r²SCAN with HSE06 band edges gives a substitutional Se impurity at the C site in 3C-carborundum a transition level above valence band (+2/+1) of 1.98 eV and a transition level below conduction band (+2/+1) of 0.24 eV.

CCSD(T)//ωB97X-D3(BJ) predicts that the gas-phase dissociative electron attachment e⁻ + AlBr3(NCMe) → AlBr3⁻ + MeCN (NCMe: acetonitrile) (remark: not checked against measurements) has a thermochemical threshold energy at 0 K of -0.34 eV.

HSE06 on r²SCAN+rVV10 geometries predicts that Sc replacing Al at the 180° (21-30) DW in wurtzite-phase AlN (wall: IDB*, kink spacing: 2½ cells, step: motion of these kinks, biaxial strain normal to polar axis: +4%, defect charge: 0, wall area per defect: 83 Å²) (remark: not checked against measurements) has a binding energy to the wall (positive if they attract) of 0.155 eV and a size of its energy difference between the two domains of 0.000 eV.

DFT (r2SCAN) gives Zn-decorated Σ3 (111)[1-10] STGB of BCC Mo (sitting substitutionally on Mo positions, solute excess counted as 2.91 solute atoms per nm²) a shortest Zn-Mo distance of 2.45 Å, a Bader charge of the Zn solute of -0.46 e and an expansion normal to the boundary, relative to the clean one of -0.12 Å.

ωB97X-D3(BJ) gives gaseous RhCp(C2H4) (name: (cyclopentadienyl)(ethylene)rhodium) a shortest Rh-C distance (center to ligand) of 2.062 Å, a longest Rh-C distance (center to ligand) of 2.278 Å and a C2H4-Rh-Cp angle of 144 degrees.

HISS gives the H-Pt pair (H_i–Pt_Si) in elemental silicon-I (net magnetization 1 μB (q = 0), 0 μB (q = -1)) (remark: the spin is unsure; such values missed their lab check) a vertical emission energy if radiative (electron capture at charge 0) of 0.42 eV, a vertical photoionization energy (electron release from charge -1) of 0.74 eV, a vertical emission energy if radiative (hole capture at charge -1) of 0.68 eV and a vertical photoionization energy (hole release from charge 0) of 1.01 eV.

DD-PBE0 on HSE06 geometries gives O on N's site next to P on Si's site in β-Si3N4 (P63/m) (charge +1, spin 1/2, on the N site with 3 Si at a mean 1.73 Å, about Cs symmetry, nucleus: N with 1 P at 1.66 Å and 2 Si at 1.78 to 1.79 Å, 1.66 Å from the atom with the most spin, mean of 2 alike) (remark: this charge is never the stable one) an isotropic ¹⁴N hyperfine coupling a of 17.1 MHz, an axial ¹⁴N hyperfine coupling b (A∥ = a + 2b) of 5.53 MHz, a quadrupole coupling eQVzz/h of ¹⁴N of -2.73 MHz and a net spin on the atom (in its Voronoi cell) of 0.098 electrons.

RPBE//r²SCAN+rVV10 gives the reaction Al (second layer) + Si (top layer) → Al (top layer) + Si (second layer) (direct exchange between the top two layers; the two bonded atoms swap places directly, with no adatom or vacancy to help) on clean Si(001)-(2×1) under +3.0% biaxial strain (lateral cell area of 2.51 nm²) (remark: not checked against measurements; a bare dimer is flat rather than buckled in some state; on this stretched face a flat dimer may be lower) a reaction energy of -0.45 eV.

r²SCAN with semicore states predicts that an O atom (bonded to 1 In, 1 Ga and 1 Zn at 1.82 to 2.06 Å) in amorphous InGaZnO4 (cooled at 270 K/ps) (defect-free, quenched sample 3) (remark: such values missed their lab check; a learned potential made the glass) has a quadrupole coupling C_Q of ¹⁷O of -4.87 MHz.

transition-state theory on r²SCAN+rVV10 gives the reaction Hf(NMe2)4 → C8H23HfN4* + H* (by C-H scission; Hf(NMe2)4 = tetrakis(dimethylamido)hafnium) at a full inhibitor layer of 3-hexyne (bound by hexyne → C6H9* + H*; 2.6 per nm²) on pristine C54-TiSi2(001) (1.57 nm² surface unit cell, gas-phase pressure of 10 Pa) (remark: not checked against measurements; the slab has a lower form; with estimated vibrations) a Arrhenius activation energy of the reaction from the adsorbed state (250 °C) of 1.73 eV, a log10 of the prefactor of the reaction from the adsorbed state in s⁻¹ (250 °C) of 8.1, a log10 of the rate constant of the reaction from the adsorbed state in s⁻¹ (250 °C) of -8.6 and a log10 of the reaction probability per collision (250 °C) of -22.2.

PBEsol on rescaled r²SCAN geometries predicts that an isolated [110] nanowire with a diameter of 1.02 nm, made of nickel disilicide (Fm-3m) (24 atoms/cell, cell formula Ni8Si16) has a density of states at the Fermi level of 0.295 states/(eV atom).

DFT (r2SCAN) predicts that an O atom (bonded to 1 In and 2 Ga at 1.84 to 2.09 Å) in amorphous indium gallium zinc oxide with an atomic ratio of In:Ga:Zn = 1:3:6 (defect-free, melt-quenched sample 2) (remark: such values missed their lab check; a learned potential made the glass) has a quadrupole coupling C_Q of ¹⁷O of 4.99 MHz and a field-gradient asymmetry η of 0.31.

transition-state theory on r²SCAN+rVV10 gives Mo(CO)6 adsorbed on a full inhibitor layer of trimethylamine (bound by NMe3 → C3H8N* + ½ H2; 3.4 per nm²), less one molecule per cell, on clean (110) surface of tungsten (1.48 nm² surface unit cell, gas-phase pressure of 10 Pa) (remark: not checked against measurements; with estimated vibrations) a log10 of the equilibrium fractional coverage by the intact molecule, ignoring reactions (250 °C) of -8.9.

HSE06 on r²SCAN geometries predicts that an O atom (bonded to 2 Ga and 1 Zn at 1.82 to 2.03 Å) in amorphous In-Ga-Zn oxide (In:Ga:Zn = 1:1:2) (defect-free, quenched sample 5) (remark: such values missed their lab check; a learned potential made the glass) has a quadrupole coupling C_Q of ¹⁷O of 5.54 MHz.

r²SCAN+rVV10 predicts that a free-standing (001) film of 6 cation layers cut from polar orthorhombic (Pca21) ZrO2 (polar axis c, with 1 H2O taken up on each face and 1 × (H⁺ taken off on the positive face and H⁺ added on the negative face) per 27 Å² cell) (remark: not checked against measurements) has a surface energy (mean of both faces, relative to the crystal and free H2O at 0 K) of 0.83 J/m², an energy relative to the bulk monoclinic (P21/c) phase and free H2O at 0 K of 264.3 meV per cation and an energy of the crystal that it was cut from relative to the bulk monoclinic (P21/c) phase of 34.8 meV per cation.

transition-state theory on rev-vdW-DF2//r²SCAN+rVV10 predicts that the reaction O-[C5H13O2Si]* + HfCp2Me2 → O-Hf(C5H5)2Me* + [C5H13O2Si]Me* (HfCp2Me2 = bis(cyclopentadienyl)dimethylhafnium) at a full inhibitor layer of trimethoxy(propyl)silane (bound by Si(nPr)(OMe)3 + H* → SiC5H13O2* + CH4O; 2.5 per nm²), less one molecule per cell, on amorphous HfO2 surface with an OH density of 6.7 nm⁻² (1.19 nm² surface unit cell, gas-phase pressure of 10 Pa) (remark: not checked against measurements; an unconfirmed saddle; one patch of a glass that a learned potential made; with estimated vibrations) has a log10 of the rate constant of the reaction from the adsorbed state in s⁻¹ (250 °C) of -10.1.

DFT (LDA) predicts that wz-AlN:Zn,Si with 16.7% Zn and 16.7% Si as percentages of all cation sites ((0001) growth plane, +1% biaxial strain, one quasi-random Al32Zn8Si8N48 simulation cell, free of domain walls) (remark: not checked against measurements) has an elastic constant C11 of 362 GPa, an elastic constant C12 of 126 GPa, an elastic constant C13 of 110 GPa, an elastic constant C33 of 356 GPa and an elastic constant C44 of 108 GPa.

r²SCAN-D4//PBE0-D3(BJ) predicts that the gas-phase reaction LaCp3(CO) → LaCp3 + CO (remark: not checked against measurements) has a bond dissociation enthalpy at 298 K of 46.0 kJ/mol.

vdW-DF2 gives H2S on clean Ta-terminated θ-TaN(0001) (undissociated, 1.12 molecules/nm²) (remark: the surface is metastable, as it has a lower form; at best metastable, as a reacted form is lower in r2SCAN+rVV10) a shortest bond from adsorbate S to surface Ta of 2.56 Å.

rev-vdW-DF2 predicts that cyclo[CCHCHCHCH] adsorbed on Si-terminated CoSi2(111) precovered with 2.0 Co(Cp) per nm² (lateral cell area: 1.49 nm²) has a shortest bond from adsorbate C to surface Si of 1.89 Å, a shortest bond from adsorbate C to surface Co of 2.16 Å, a longest C-C bond length within the adsorbate of 1.49 Å and a C-H bond length within the adsorbate of 1.09 Å.

r²SCAN on r²SCAN+rVV10 geometries gives a surface Al atom (bonded to 4 O; 3.0 Å below the surface's top heavy atom; one of 4 alike) of OH-terminated amorphous Al2O3 (7.2 OH nm⁻²) (remark: one small patch, and a learned potential made the glass; the surface is metastable, as it has a lower form) a Bader charge of Al (ground state) of 2.47 e, a Bader charge of Al (with the core hole, counting its charge) of 2.95 e and a range of the initial-state Al 2p3/2 shifts over the like atoms (highest less lowest) of 0.64 eV.

r²SCAN-D4//ωB97X-D3(BJ) predicts that the gas-phase dissociation Si(NEt2)(OMe)3 → Si(NEt2)(OMe)2 + OCH3 (remark: not checked against measurements) has a bond dissociation energy at 0 K of 4.89 eV.

RPBE gives a coherent epitaxial Rh film on Cu(100) (remark: the same calculation in r2SCAN+rVV10 missed its lab check on wetting) an energy per atom to add monolayer 3 from the unstrained bulk metal of 0.04 eV.

DFT-PBEsol predicts that the band of the skeletal bend at CH bonded to two C and Hf (mixed with the bend of CH bonded to two C and Hf; skeletal bend at Hf bonded to five C, two N and O; the higher in wavenumber of 2 such; 2 modes per cell) at the reacting site after the step O-H* + HfCp(NMe2)3 → O-Hf(C5H5)(NMe2)2* + HNMe2 on α-cristobalite SiO2(101) with a single-silanol density of 4.9 nm⁻² (A_cell = 1.6 nm²) (remark: such values missed their lab check in r2SCAN+rVV10; the product may have lower forms) has a harmonic wavenumber (intensity-weighted mean) of 831 cm-1.